Cs2MnAuBr6 (space group I4/mmm, tetragonal); DFT-HSE06; calculated band gap: 0.88 eV
RbKReH9 (space group Pnma, orthorhombic); DFT-r2SCAN; calculated band gap: 5.55 eV
La4Te3 (space group I-43d, cubic); DFT-HSE06; calculated band gap: 0.00 eV
La2GaBi4 (space group P-4m2); r2SCAN+rVV10; calculated band gap: 0.00 eV
CoNi2GeH (space group P4/mmm, tetragonal); DFT-HSE06; calculated band gap: 0.00 eV
NbBr3F6 (space group P-1, triclinic); DFT-HSE06; calculated band gap: 2.96 eV
CaPbLa2O6 (space group R3, rhombohedral); DFT-HSE06; calculated band gap: 3.78 eV
C12H19NO3 (space group P1, triclinic); DFT-HSE06; calculated band gap: 5.49 eV
SiPN3 (space group P21, monoclinic); DFT-HSE06; calculated band gap: 5.78 eV
copper(II) tantalate (space group Pmmm, orthorhombic); DFT-HSE06; calculated band gap: 3.23 eV; vs measured: CuTa2O6 (phase not stated): band gap = 2.4 eV (approximate)
MgPtPuO6 (space group P-31c); DFT-HSE06; calculated band gap: 2.32 eV
Cs2KPaF8 (space group I-4m2, tetragonal); DFT-HSE06; calculated band gap: 6.73 eV
BaUNbO6 (space group P-31c, trigonal); DFT-HSE06; calculated band gap: 3.30 eV
Heusler Ru2MnGe; DFT-r2SCAN; calculated band gap: 0.00 eV
Ba2BiSnS5 (space group Cmc21, orthorhombic); DFT-HSE06; calculated band gap: 0.00 eV
SrIrSb (space group Pnma, orthorhombic); DFT-r2SCAN; calculated band gap: 0.00 eV